Calculated properties

1. Ba3B2Ti3O12 (P-62m), -0.8% biaxial strain in the (0001) plane: r²SCAN lowest optical phonon at the zone centre (negative if imaginary) -189.3 cm⁻¹, mean electronic relative permittivity 4.609, long-wavelength refractive index (mean over directions) 2.147, birefringence (extraordinary less ordinary index) 0.178